ThGe2 (thorium digermanide) (I41/amd), (110) surface plane, 4.3 Å thin film
functional: r²SCAN
average nearest-neighbor distance: 2.731 Å
slab thickness d between the centres of the outermost atoms: 3.095 Å
minimum nearest-neighbour distance: 2.523 Å

L11 PtCu (R-3m), (11-20) surface, 8.1 Å film
functional: GGA-PBEsol
average nearest-neighbor distance: 2.571 Å
slab thickness d between the centres of the outermost atoms: 6.610 Å
minimum nearest-neighbour distance: 2.547 Å

MoYSe3 (P3m1), 2D form, 2 monolayers
functional: PBE+D3(BJ)
average nearest-neighbor distance: 2.548 Å
height difference Δz between the highest and lowest atoms: 16.16 Å
average spacing between adjacent layers: 9.521 Å

TaHfTe4 (P2/m), 2D form, 2 monolayers
functional: PBE+D3(BJ)
average nearest-neighbor distance: 2.813 Å
height difference Δz between the highest and lowest atoms: 10.26 Å
average spacing between adjacent layers: 6.591 Å

BaCO3 (barium carbonate) (Pnma), (001) surface plane, 8.9 Å thin film
functional: LDA
average nearest-neighbor distance: 1.557 Å
slab thickness d between the centres of the outermost atoms: 7.253 Å
minimum nearest-neighbour distance: 1.277 Å

TiSi (Fm-3m), (110) surface, 7.2 Å film
functional: GGA-PBE
average nearest-neighbor distance: 2.518 Å
slab thickness d between the centres of the outermost atoms: 5.910 Å
minimum nearest-neighbour distance: 2.465 Å

ordered Si1.5Ge0.5C (I-4m2), (100) surface plane, 8.1 Å thin film
functional: GGA-PBEsol
average nearest-neighbor distance: 1.955 Å
slab thickness d between the centres of the outermost atoms: 8.108 Å
minimum nearest-neighbour distance: 1.811 Å

WHfN2 (P-6m2), (11-20) surface plane, 4.4 Å thin film
functional: GGA-PBE
average nearest-neighbor distance: 2.100 Å
slab thickness d between the centres of the outermost atoms: 2.989 Å
minimum nearest-neighbour distance: 2.025 Å

Lu2In3N5 (Immm), (001) surface, 8.3 Å film
functional: GGA-PBE
average nearest-neighbor distance: 2.304 Å
slab thickness d between the centres of the outermost atoms: 6.634 Å
minimum nearest-neighbour distance: 2.235 Å

cubic germanium telluride (Fm-3m), (100) surface plane, 18.0 Å thin film
functional: GGA-PBEsol
average nearest-neighbor distance: 2.789 Å
slab thickness d between the centres of the outermost atoms: 14.83 Å
minimum nearest-neighbour distance: 2.747 Å

Ru, (001) film, about 10 Å thick, with Cu for the outermost Ru
functional: GGA-PBE
average nearest-neighbor distance: 2.627 Å
height difference Δz between the highest and lowest atoms: 7.342 Å
d_NN between a substituted site and the rest of the film: 2.616 Å

SnMgLi2Ge2 (R3m), (11-20) surface plane, 9.0 Å thin film
functional: GGA-PBE
average nearest-neighbor distance: 2.703 Å
slab thickness d between the centres of the outermost atoms: 7.466 Å
minimum nearest-neighbour distance: 2.637 Å

MoTi (Cmmm), (100) surface plane, 7.9 Å thin film
functional: GGA-PBE
average nearest-neighbor distance: 2.599 Å
slab thickness d between the centres of the outermost atoms: 6.224 Å
minimum nearest-neighbour distance: 2.549 Å

PdAs2 (palladium diarsenide) (C2/c), (001) surface plane, 8.0 Å thin film
functional: LDA
average nearest-neighbor distance: 2.429 Å
slab thickness d between the centres of the outermost atoms: 6.334 Å
minimum nearest-neighbour distance: 2.377 Å

MoSeTe (P3m1), 2D form, 4 monolayers
functional: rev-vdW-DF2
average nearest-neighbor distance: 2.610 Å
height difference Δz between the highest and lowest atoms: 23.82 Å
average spacing between adjacent layers: 6.777 Å

Pd2CoHf3Ge3 (Amm2), (010) surface plane, 5.9 Å thin film
functional: GGA-PBE
average nearest-neighbor distance: 2.610 Å
slab thickness d between the centres of the outermost atoms: 4.346 Å
minimum nearest-neighbour distance: 2.536 Å

InSb (indium antimonide), (110)-cut slab, t ≈ 9 Å, outermost Sb atoms replaced with As
functional: GGA-PBEsol
average nearest-neighbor distance: 2.699 Å
height difference Δz between the highest and lowest atoms: 7.071 Å
d_NN between a substituted site and the rest of the film: 2.647 Å

TiAl, (110) film, about 10 Å thick ({100} on the underlying cubic axes), with Co for the outermost Al
functional: GGA-PBE
average nearest-neighbor distance: 2.614 Å
height difference Δz between the highest and lowest atoms: 7.871 Å
d_NN between a substituted site and the rest of the film: 2.482 Å

BiSbSTe2 (R3m), 2D form, 3 monolayers
functional: PBE+D3(BJ)
average nearest-neighbor distance: 2.932 Å
height difference Δz between the highest and lowest atoms: 26.56 Å
average spacing between adjacent layers: 9.684 Å

AlBN2 (P3m1), (11-20) surface plane, 12.8 Å thin film
functional: GGA-PBEsol
average nearest-neighbor distance: 1.581 Å
slab thickness d between the centres of the outermost atoms: 12.22 Å
minimum nearest-neighbour distance: 1.449 Å

Pb3SeTe2 (P-3m1), (10-10) surface plane, 7.8 Å thin film
functional: GGA-PBEsol
average nearest-neighbor distance: 2.957 Å
slab thickness d between the centres of the outermost atoms: 6.958 Å
minimum nearest-neighbour distance: 2.820 Å

hexagonal cadmium telluride, (11-20) surface plane, 13.8 Å thin film
functional: GGA-PBEsol
average nearest-neighbor distance: 2.780 Å
slab thickness d between the centres of the outermost atoms: 11.89 Å
minimum nearest-neighbour distance: 2.747 Å

ZrSiS (zirconium silicon sulfide) (P4/nmm), (100) surface plane, 8.9 Å thin film
functional: r²SCAN
average nearest-neighbor distance: 2.564 Å
slab thickness d between the centres of the outermost atoms: 7.266 Å
minimum nearest-neighbour distance: 2.463 Å

Ag2CuSn (P21/m), (010) surface, 6.8 Å film
functional: r²SCAN
average nearest-neighbor distance: 2.737 Å
slab thickness d between the centres of the outermost atoms: 5.009 Å
minimum nearest-neighbour distance: 2.641 Å

In2Mg (C2/m), (010) surface plane, 6.5 Å thin film
functional: GGA-PBEsol
average nearest-neighbor distance: 3.156 Å
slab thickness d between the centres of the outermost atoms: 4.489 Å
minimum nearest-neighbour distance: 3.099 Å

Ta2O5 (tantalum pentoxide) (Pmmn), (010) surface plane, 19.5 Å thin film
functional: r²SCAN
average nearest-neighbor distance: 1.920 Å
slab thickness d between the centres of the outermost atoms: 17.53 Å
minimum nearest-neighbour distance: 1.881 Å

MnP-type nickel monosilicide, (100) surface plane, 5.1 Å thin film
functional: GGA-PBEsol
average nearest-neighbor distance: 2.259 Å
slab thickness d between the centres of the outermost atoms: 4.108 Å
minimum nearest-neighbour distance: 2.244 Å

NiZr, (001)-cut slab, t ≈ 8 Å, outermost Ni atoms replaced with Al
functional: GGA-PBE
average nearest-neighbor distance: 2.629 Å
height difference Δz between the highest and lowest atoms: 6.731 Å
d_NN between a substituted site and the rest of the film: 2.722 Å

Ta2NbC3 (P-3m1), (10-10) surface, 8.2 Å film
functional: GGA-PBEsol
average nearest-neighbor distance: 2.079 Å
slab thickness d between the centres of the outermost atoms: 6.962 Å
minimum nearest-neighbour distance: 1.999 Å

L10 PtNi (P4/mmm), (110) surface plane, 17.1 Å thin film
functional: GGA-PBEsol
average nearest-neighbor distance: 2.581 Å
slab thickness d between the centres of the outermost atoms: 15.13 Å
minimum nearest-neighbour distance: 2.538 Å

FeVB2 (Amm2), (010) surface plane, 9.0 Å thin film
functional: GGA-PBE
average nearest-neighbor distance: 1.952 Å
slab thickness d between the centres of the outermost atoms: 7.411 Å
minimum nearest-neighbour distance: 1.700 Å

Mg4ZnO5 (Immm), (001) surface, 7.5 Å film
functional: GGA-PBEsol
average nearest-neighbor distance: 2.033 Å
slab thickness d between the centres of the outermost atoms: 5.873 Å
minimum nearest-neighbour distance: 1.995 Å